Simulation summary

1. amorphous form of InGaZnO₄, O atom (bonded to 1 Ga and 3 Zn; 3.72 Å from the defect) at interstitial H (charge -1; as a hydroxyl; nearest metals Zn at 2.6 Å, Ga at 2.7 Å, In at 2.7 Å, Zn at 2.8 Å and Ga at 2.8 Å): HSE06 on r2SCAN geometries (remark: such values missed their lab check; a learned potential made the glass; metals trap two of the electrons, and in HSE06 such forms are almost never as stable as charge +1) ¹⁷O quadrupole coupling constant (C_Q) -3.46 MHz